* amorphous InGaZnO4, O atom (bonded to 1 Ga and 3 Zn at 1.87 to 2.19 Å), defect-free, quenched sample 8: r2SCAN with semicore states (remark: such values missed their lab check; a learned potential made the glass) ¹⁷O quadrupole coupling constant (C_Q) 3.44 MHz